ordered Hf0.5Zr0.5O2 (P2_1, monoclinic), P-for-Hf substitution (PHf), an ordered alloy by r2SCAN → Bader charge of the P atom (defect charge +1) 3.82 e, Bader charge of the P atom (defect charge -1) 2.31 e
wurtzite GaN (P63mc), P on Ga's site by r2SCAN → Bader charge of the P atom (defect charge +2) 3.45 e
Se1 Zn1, P interstitial (P_i) by r2SCAN → Bader charge of the P atom (defect charge +3) 0.34 e, Bader charge of the P atom (defect charge +2) 0.16 e, Bader charge of the P atom (defect charge +1) -0.04 e, Bader charge of the P atom (defect charge -1) -0.58 e
monoclinic As2Se3, P-for-As substitution (PAs), on the 4e site with 3 Se neighbours at a mean 2.42 Å by r2SCAN+rVV10 → Bader charge of the P atom (defect charge 0) 0.38 e
2H-MoTe2 (P63/mmc), P on Mo's site by r2SCAN+rVV10 → Bader charge of the P atom (defect charge 0) -0.32 e, Bader charge of the P atom (defect charge -1) -0.32 e
B-Nb2O5 (C2/c), interstitial P by r2SCAN (remark: this charge state isn't settled) → Bader charge of the P atom (defect charge +5) 3.80 e, Bader charge of the P atom (defect charge +4) 3.79 e, Bader charge of the P atom (defect charge +2) 2.65 e, Bader charge of the P atom (defect charge -1) 0.50 e
β-Si3N4 (P63/m), interstitial P by r2SCAN → Bader charge of the P atom (defect charge +2) 0.99 e, Bader charge of the P atom (defect charge +1) 0.46 e, Bader charge of the P atom (defect charge 0) -0.13 e, Bader charge of the P atom (defect charge -1) -0.73 e, Bader charge of the P atom (defect charge -3) -1.87 e
2H-MoSe2 (P6_3/mmc, hexagonal), P interstitial (P_i) by r2SCAN+rVV10 → Bader charge of the P atom (defect charge -1) -0.23 e
4H-SiC, P-for-C substitution (PC), on the 2a site with 4 Si neighbours at a mean 1.89 Å by r2SCAN → Bader charge of the P atom (defect charge +1) -2.18 e